Computed values

Crystal & Symmetry & Case & Method & Remark & Result \\
\hline
Rh(111) with no preadsorbed species & - & band of the bend of CH bonded to two C and Rh (mixed with the C-C stretch of CH bonded to two C and Rh; the highest in wavenumber of 6 such; 2 modes per cell) at the reacting site after the step RuCp2 → Ru(C5H5)* + C5H5*, simulation cell of 1.0 nm² & r²SCAN+rVV10 & such values missed their lab check in r2SCAN+rVV10; the product may have lower forms & harmonic wavenumber (intensity-weighted mean) 1373 cm-1; harmonic wavenumber with D in place of H 1252 cm-1 \\
a-InGaZnO$_{4}$ with 6.9 surface OH sites per nm² & - & band of the symmetric Sn-C stretch of CH3 bonded to Sn (one mode per cell) at the reacting site after the step O-SnMe3* + H2O → O-SnMe2(OH)* + CH4 (earlier: SnMe4 binds at O-H and loses Me as CH4), simulation cell of 1.2 nm² & DFT (PBEsol) & such values missed their lab check in r2SCAN+rVV10; one small patch, and a learned potential made the glass; another conformer than in r2SCAN+rVV10; the product may have lower forms & harmonic wavenumber 507 cm-1 \\
α-cristobalite SiO2(101) with 4.9 NH2 per nm² & - & gain peak (mostly the N-H stretch of weakly hydrogen-bonded NH2 bonded to Hf and Si) in the infrared difference spectrum (after less before, reacting groups only, field normal to the surface, 20 cm-1 line width) of the step N-H* + Hf(NEtMe)4 → N-Hf(NEtMe)3* + HNEtMe, 1.6 nm² cell & r²SCAN+rVV10 & such values missed their lab check in r2SCAN+rVV10; one of several forms of this termination; the product may have lower forms & harmonic wavenumber 3447 cm-1 \\
hydroxylated h-La$_{2}$O$_{3}$(0001) slab carrying 10.0 OH groups per nm² & - & band of the O-H stretch of hydrogen-bonded OH bonded to three La (one mode per cell) at the reacting site after the step O-H* + O-HfCl3* → (O)2HfCl2* + HCl (earlier: HfCl4 binds at O-H and loses Cl as HCl), simulation cell of 1.2 nm² & rev-vdW-DF2 & such values missed their lab check in r2SCAN+rVV10; one of several forms of this termination; the product may have lower forms & harmonic wavenumber 3352 cm-1 \\
C-type yttrium(III) oxide & - & N–Si defect pair (N$_\text{O}$–Si$_\text{Y}$), charge +3, C1 symmetry, local vibrational mode: the 2nd highest of 5 & r2SCAN meta-GGA & its lab check passed, but had no case like this & harmonic wavenumber 904 cm-1; harmonic wavenumber (³⁰Si in place of ²⁸Si at the defect's Si) 891 cm-1; harmonic wavenumber (¹⁸O in place of ¹⁶O at an O 1.64 Å from the defect's Si) 889 cm-1 \\
zinc-blende InP & F-43m & Mg on In's site next to P on In's site, charge 0, C1 symmetry, local vibrational mode: the 4th highest of 12 found about its light atoms & r2SCAN meta-GGA & further local modes may be missing; may lie within the host's longitudinal optical band & harmonic wavenumber 353 cm-1; harmonic wavenumber (²⁶Mg in place of ²⁴Mg at the defect's Mg) 351 cm-1 \\
cubic Sc2O3 & Ia-3 & N on O's site next to a vacancy of Sc, charge -3, C1 symmetry, further mode above the host's phonon bands: the 2nd highest of 2 calculated, largest on an O with 3 Sc as neighbours & r2SCAN meta-GGA & the defect has a further local mode, which wasn't calculated & harmonic wavenumber 730 cm-1 \\
β-Si$_{3}$N$_{4}$(0001) functionalized with NH$_{2}$ at 6.0/nm² and NH at 6.0/nm² & - & band of the antisymmetric N-H stretch of NH2 bonded to Si (one mode per cell) at the reacting site after the step N-H* + HfCl4 → N-HfCl3* + HCl, simulation cell of 1.5 nm² & DFT (PBEsol) & such values missed their lab check in r2SCAN+rVV10; the product may have lower forms & harmonic wavenumber 3547 cm-1 \\
cubic indium sesquioxide & - & N–W defect pair (N$_\text{O}$–W$_\text{In}$), charge +2, C1 symmetry, local vibrational mode: the 4th highest of 6, in a phonon gap & r2SCAN meta-GGA & its lab check passed, but had no case like this & harmonic wavenumber 279 cm-1; harmonic wavenumber (¹⁵N in place of ¹⁴N at the defect's N) 277 cm-1 \\
alpha-quartz GeO2 & P3121 & Al on Ge's site next to Si on Ge's site, charge -1, C1 symmetry, local vibrational mode: the highest of 11, mainly a stretch of O-Si & PBEsol at r²SCAN's lattice & its lab check passed, but had no case like this & harmonic wavenumber 1065 cm-1 \\
pristine Ge(100) in the p(2×2) asymmetric-dimer structure & - & band of the scissor of CH2 bonded to C and N (mixed with the antisymmetric deformation of CH3 bonded to N; antisymmetric deformation of CH3 bonded to C; 4 modes per cell) at the reacting site after the step Hf(NEtMe)4 → Hf(NEtMe)3* + NEtMe*, simulation cell of 1.3 nm² & rev-vdW-DF2 & the product may have lower forms & harmonic wavenumber (intensity-weighted mean) 1431 cm-1 \\
Ru(0001) with no preadsorbed species & - & band of the symmetric C-H stretch of CH3 bonded to Al (one mode per cell) at the reacting site after the step AlMe3 → AlMe2* + Me*, simulation cell of 1.0 nm² & rev-vdW-DF2 & such values missed their lab check in r2SCAN+rVV10; the product may have lower forms & harmonic wavenumber 2924 cm-1 \\